Compound & Case & Functional & Remark & Stable charge state with the Fermi level at the VBM of monoclinic ZrO2 [e] & q_stable (EF at CBM of m-ZrO2) [e] \\
\hline
H interstitial defect in the vicinity of the monoclinic ZrO2(001)/a-SiO2 interface & 0.1 Å inside a-SiO2 from interface 1, coordinated by 1 O (q = +1) or by 1 Si and 1 Zr (q = -1) & HISS & one site in one model; shallow levels aren't counted & 1 & -1 \\